DFT results

The reaction Ru(C6H6)(chd) → C12H13Ru* + H* (by C-H scission; Ru(C6H6)(chd) = (benzene)(1,3-cyclohexadiene)ruthenium) at a full inhibitor layer of aniline (bound by aniline → C6H6N* + ½ H2; 5.4 per nm²) on Cu(111) (clean surface) (surface cell area 1.48 nm²) was studied in optB88-vdW//r2SCAN+rVV10 (remark: not checked against measurements; a surface atom is drawn up, over an unknown barrier; from a constrained structure, not a true saddle), where its transition-state energy referenced to the reactants at infinite separation equals 2.55 eV, its activation barrier relative to the adsorbed state equals 3.16 eV and its transition-state energy difference between the inhibited and uninhibited surfaces (inhibited − uninhibited, each at its best site) equals 2.32 eV. The reaction Ru(tmm)(CO)3 → Ru(tmm)(CO)2* + CO* (Ru(tmm)(CO)3 = tricarbonyl(trimethylenemethane)ruthenium) at a full inhibitor layer of 1-hexyne (bound by BuCCH → C6H9* + ½ H2; 5.6 per nm²), less one molecule per cell, on clean TiN (100) facet (surface cell area 1.78 nm²) was studied in optB88-vdW//r2SCAN+rVV10 (remark: not checked against measurements; from a constrained structure, not a true saddle; the top may be a constrained point on the way into the layer), where its transition-state energy referenced to the reactants at infinite separation equals -0.03 eV and its transition-state energy difference between the inhibited and uninhibited surfaces (inhibited − uninhibited, each at its best site) equals 0.54 eV. The reaction [C6H6N]* + Hf(OiPr)4 → OiPr* + [C6H6N]Hf(OiPr)3 (Hf(OiPr)4 = tetraisopropoxohafnium) at a full inhibitor layer of aniline (bound by aniline + OH* → C6H6N* + H2O; 4.2 per nm²) on amorphous HfO₂ surface bearing 6.7 OH groups per nm² (surface cell area 1.19 nm²) was studied in rev-vdW-DF2//r2SCAN+rVV10 (remark: not checked against measurements; from a constrained structure, not a true saddle; one patch of a glass that a learned potential made), where its transition-state energy referenced to the reactants at infinite separation equals 0.97 eV. Within rev-vdW-DF2//r2SCAN+rVV10, the reaction Ru(EtCp)2 → Ru(EtCp)* + EtCp* (Ru(EtCp)2 = bis(ethylcyclopentadienyl)ruthenium) at a full inhibitor layer of (dimethylamino)trimethylsilane (bound by SiMe3(NMe2) → SiC5H14N* + ½ H2; 1.9 per nm²) on Ir(111) (clean surface) (surface cell area 1.59 nm²) (remark: not checked against measurements; a higher saddle may lie on the way; the inhibitors move aside, over an unknown barrier; the top may be a constrained point on the way into the layer) is found to have a transition-state energy referenced to the reactants at infinite separation of 1.95 eV and a transition-state energy difference between the inhibited and uninhibited surfaces (inhibited − uninhibited, each at its best site) of 3.86 eV. Within optB88-vdW//r2SCAN+rVV10, the reaction InCp → C5H4In* + H* (by C-H scission; InCp = (cyclopentadienyl)indium) at a full inhibitor layer of butanethiol (bound by BuSH → C4H9S* + ½ H2; 5.9 per nm²) on bare Mo(110) (1.54 nm² cell) (remark: not checked against measurements; the inhibitors move aside, over an unknown barrier; the top may be a constrained point on the way into the layer) is found to have a transition-state energy referenced to the reactants at infinite separation of 2.87 eV and a transition-state energy difference between the inhibited and uninhibited surfaces (inhibited − uninhibited, each at its best site) of 4.69 eV. The reaction Ru(EtCp)2 → C14H17Ru* + H* (by C-H scission; Ru(EtCp)2 = bis(ethylcyclopentadienyl)ruthenium) at a full inhibitor layer of pinacolborane (bound by HBpin → BC6H12O2* + ½ H2; 2.5 per nm²), less one molecule per cell, on Ru(0001) (clean surface) (surface cell area 1.57 nm²) was studied in rev-vdW-DF2//r2SCAN+rVV10 (remark: not checked against measurements; an unconfirmed saddle), where its transition-state energy referenced to the reactants at infinite separation equals -0.14 eV, its activation barrier relative to the adsorbed state equals 0.11 eV and its transition-state energy difference between the inhibited and uninhibited surfaces (inhibited − uninhibited, each at its best site) equals 1.70 eV. Within rev-vdW-DF2//r2SCAN+rVV10, the reaction [C4H9S]* + Ru(EtCp)2 → EtCp* + [C4H9S]Ru(EtCp) (Ru(EtCp)2 = bis(ethylcyclopentadienyl)ruthenium) at a full inhibitor layer of butanethiol (bound by BuSH → C4H9S* + ½ H2; 5.3 per nm²) on W(110) with a (2×1) overlayer of 0.5 ML O in threefold hollow sites (surface cell area 1.70 nm²) (remark: not checked against measurements; an inhibitor lifts off the surface, over an unknown barrier; from a constrained structure, not a true saddle) is found to have a transition-state energy referenced to the reactants at infinite separation of 6.03 eV and an activation barrier relative to the adsorbed state of 6.57 eV. Within optB88-vdW//r2SCAN+rVV10, the reaction O-H* + Ru(tmm)(CO)3 → O-Ru(CO)3(tmm·H)* (Ru(tmm)(CO)3 = tricarbonyl(trimethylenemethane)ruthenium) at a full inhibitor layer of butanethiol (bound by BuSH → C4H9S* + H*; 0.7 per nm²) on dried amorphous SiO2, with strained, exposed Si and 1.4 free OH per nm² (1.45 nm² cell) (remark: not checked against measurements; from a constrained structure, not a true saddle; one patch of a glass that a learned potential made; the slab has a lower form; the true top may be higher) is found to have a transition-state energy referenced to the reactants at infinite separation of 0.23 eV and a transition-state energy difference between the inhibited and uninhibited surfaces (inhibited − uninhibited, each at its best site) of 0.28 eV. The reaction [C4H9S]* + Ru(tmm)(CO)3 → [C4H9S]Ru(tmm)(CO)2* + CO (Ru(tmm)(CO)3 = tricarbonyl(trimethylenemethane)ruthenium) at a full inhibitor layer of butanethiol (bound by BuSH + OH* → C4H9S* + H2O; 4.1 per nm²), less one molecule per cell, on amorphous MoO₃ with an OH density of 4.1 nm⁻², as a model of native Mo oxide (surface cell area 1.46 nm²) was studied in HSE06-D3(BJ)//r2SCAN+rVV10 (remark: not checked against measurements; from a constrained structure, not a true saddle; one patch of a glass that a learned potential made), where its transition-state energy referenced to the reactants at infinite separation equals 1.23 eV and its activation barrier relative to the adsorbed state equals 1.94 eV.